Formula; Space group; System; Method; Result
cubic BaFeO₃; -; tin-for-iron substitution (Sn(Fe)), 1/8 substitution; WC; "D(E) averaged from about 0.4 eV below to about 0.4 eV above E_F 0.220 states/eV per atom; spin polarization around the Fermi energy 0.59 %; net spin magnetization integrated over the cell 26.79 μ_B; max. atomic spin moment m_s 3.343 μ_B"
BeCd4Se2S3; C2; -; HSE06 hybrid DFT; calculated band gap 2.2 eV